Formula; Symmetry; Case; Method; Remark; Result
GaSe; -; nanosheet, double layer, interlayer rotation 180°, Se–Se eclipsed across the interface; revPBE+D3(BJ); -; ionisation energy 5.52 eV
AsGa2P; P21/m; (2+2) SL; DFT (PBE); -; "mean separation ⟨d⟩ between phosphorus and its 4 closest neighbors 2.378 angstrom; mean separation ⟨d⟩ between arsenic and its 4 closest neighbors 2.478 angstrom"
SSeW; -; nanosheet; DFT (PBE); doubtful: it includes the strain energy of another functional's geometry; formation energy per atom -0.70 eV/atom
KNaAu2; P4/mmm; -; MACE-MPA-0 (machine-learned potential); -; bulk modulus B0 20 GPa
SSeSn2; Pmc21; -; rev-vdW-DF2; -; direction-averaged hole mass mh (harmonic mean) 0.328 m0
Li4ZnFeO4; P-3m1; 1 + 1 superlattice; WC; -; "N(E) within ~0.4 eV of EF 0.174 states/eV per atom; near-EF spin polarization -100 %; maximum spin magnetic moment on a single atom 3.526 Bohr magnetons"
AgAuIn2; Pmma; -; PBE+D3(BJ); doubtful: it includes the strain energy of another functional's geometry; formation energy per atom -0.06 eV/atom
MoSeTe; -; sheet, two layers, turned 180°, Se over Te; HSE06 hybrid DFT; doubtful; conduction band minimum below the vacuum level 3.30 eV
HfSTe; -; nanosheet, bilayer, parallel stacking, S above a hollow site; DFT-LDA; -; N(E) within ~0.2 eV of EF 0.370 states/eV per atom
MoP2Sb2W; Cm; -; MACE-MPA-0 (machine-learned potential); -; "isotropic shear modulus μ (Hill approximation) 55.78 GPa; VRH-averaged elastic modulus E 145.3 GPa; max. Γ phonon freq. (computed cell) 315.4 cm⁻¹; isotropic Poisson ratio (VRH) 0.303; aggregate compressional wave velocity VP 4.713 km s⁻¹; transverse elastic wave velocity in the polycrystal 2.506 km s⁻¹"
Co4Sn2TiV; P4/mmm; (1+1) SL; PET-OMat-S (machine-learned potential); -; "isotropic shear modulus μ (Hill approximation) 88.00 GPa; VRH-averaged elastic modulus E 224.4 GPa; isotropic Poisson ratio (VRH) 0.275; aggregate compressional wave velocity VP 5.752 km s⁻¹; transverse elastic wave velocity in the polycrystal 3.204 km s⁻¹; elastic Debye temperature θD 442.3 K"
S2SeSnTeZr; P3m1; (2+2) SL; optB88-vdW; -; N(E) within ~0.4 eV of EF 0.224 states/eV per atom
GaInS2; -; nanosheet, bilayer, parallel stacking, S over S; DFT-LDA; doubtful; conduction band minimum below the vacuum level 4.61 eV
Bi2SeTe2; -; sheet, two layers, turned 180°, Te over Se; DFT-LDA; -; bilayer binding energy 0.106 J/m2
La2AlGaO6; P4/mmm; 1 + 1 superlattice; DFT (PBEsol); -; formation energy per atom -3.07 eV/atom
C2NbSb; -; nanosheet, parallel-stacked bilayer, Sb on top of Nb; HSE03; -; calculated energy gap 0.00 eV
HfNbVTiSi8; Cm; 1 + 1 superlattice; DFT-LDA; -; calculated energy gap 0.00 eV
GePd2Si; Pmc21; (1+1) SL; r²SCAN+rVV10; doubtful: it includes the strain energy of another functional's geometry; formation energy per atom -0.46 eV/atom
Ge2Si2Ti2VZr; Pmmm; (2+2) SL; DFT (PBE); -; V/N 15.9 Å³ per atom
AsGePPb; Cm; -; DFT (PBEsol); -; N(E) within ~0.4 eV of EF 0.361 states/eV per atom
vacancy-ordered double perovskite Br6Cs2Sn; -; -; HSE06@PBE; -; calculated energy gap 2.46 eV
MoTe2; -; nanosheet; DFT (PBE); -; ionisation energy 4.81 eV
GeGaSbTe4; -; sheet, two layers, turned 180°, Te over Sb; DFT-LDA; doubtful; "N(E) within ~0.2 eV of EF 0.563 states/eV per atom; bilayer binding energy 0.328 J/m2"
CSZr2 MAX phase; P63/mmc; -; r2SCAN meta-GGA; -; N(E) within ~0.4 eV of EF 0.234 states/eV per atom